DFT results

compound & symmetry & system & method & mean distance from As to its 5 nearest neighbours [Å] \\
\hline
Ge2AsP & Amm2 & 1 + 1 superlattice & r2SCAN meta-GGA & 2.583 \\